{"compound": "a-SiO2 surface, OH coverage 4.1 nm⁻²", "system": "etch step (*O)Si(OH)3 + H2O(g) + H2O(g) → *OH + H2O(g) + Si(OH)4(g) (H2O breaking the last Si-O back bond, with a second H2O as the proton's relay; once the site has reacted with 1 H2O), initial d(Si–O) = 1.61, 1.62, 1.63, 1.64 Å at one Si site, 1.45 nm² supercell", "method": "transition-state theory on r2SCAN+rVV10", "remark": "this method missed its lab check on barriers; a higher saddle may lie on the way; one patch of a glass that a learned potential made; one site of one small amorphous model; the products lie above the transition state; the surface is metastable, as it has a lower form", "log10 of the rate constant of crossing the barrier in s⁻¹ (from the adsorbed state, 25 °C)": -16.6, "log10 of the rate constant of crossing the barrier in s⁻¹ (from the adsorbed state, 250 °C)": -4.6, "log10 of the rate constant of crossing the barrier in s⁻¹ (from the adsorbed state, 600 °C)": 1.7}